Simulation summary

monoclinic HfO2 (No. 14), complex of hafnium-site zirconium and hafnium-site lanthanum, net charge -1 e by DFT (r2SCAN) (remark: such values missed their lab check) => initial-state O 1s binding-energy shift from the perfect crystal (one atom 0.8 Å from the defect's centre) -0.52 eV, initial-state O 1s binding-energy shift from the perfect crystal (one atom 2.4 Å from the defect's centre) -0.19 eV, initial-state O 1s binding-energy shift from the perfect crystal (mean over 2 atoms 2.5 Å from the defect's centre) -0.47 eV, initial-state O 1s binding-energy shift from the perfect crystal (one atom 2.9 Å from the defect's centre) -0.14 eV, initial-state O 1s binding-energy shift from the perfect crystal (one atom 3.0 Å from the defect's centre, the lower in value of 2 sorts there) -0.26 eV, initial-state O 1s binding-energy shift from the perfect crystal (one atom 3.0 Å from the defect's centre, the higher in value of 2 sorts there) -0.20 eV
beta-Ga2O3, complex of oxygen-site sulfur and gallium-site lithium, net charge 0, Ga and O sites with Ga–O bond lengths of 1.84–1.87 Å (×4) and 1.84–1.94 Å (×3) respectively by DFT (r2SCAN) (remark: such values missed their lab check) => initial-state O 1s binding-energy shift from the perfect crystal (one atom 3.5 Å from the defect's centre) 0.04 eV, initial-state O 1s binding-energy shift from the perfect crystal (one atom 3.6 Å from the defect's centre) -0.16 eV, initial-state O 1s binding-energy shift from the perfect crystal (one atom 4.3 Å from the defect's centre) -0.31 eV, initial-state O 1s binding-energy shift from the perfect crystal (one atom 4.4 Å from the defect's centre) 0.32 eV